Task: estimate the r2SCAN result for the Nb 3d XPS peak of BiNbO4 (space group Pnna) (reference: niobium, in space group 229).
Answer: core-electron binding energy (CEBE) measured from the VB top 204.58 eV, core-level ΔE_b 2.28 eV, initial-state BE shift 0.61 eV and screening contribution to ΔE_B 1.67 eV

Q: What does HSE06 give for the Ni 2p3/2 XPS peak of Ta2Ni3S8 (space group Pbam)?
A: The core-electron binding energy (CEBE) measured from the VB top is 851.09 eV.

Task: estimate the HSE06 result for the La 3d5/2 XPS peak of orthorhombic LaYO3 (space group Pnma).
Answer: core-electron binding energy (CEBE) measured from the VB top 827.01 eV

Q: What does r2SCAN give for the Mg 2p XPS peak of MgZn7Se8 (space group F-43m) (reference: magnesium, in space group 194)?
A: The core-electron binding energy (CEBE) measured from the VB top is 49.30 eV, the core-level ΔE_b is -0.20 eV, the initial-state BE shift is -1.38 eV and the screening contribution to ΔE_B is 1.18 eV.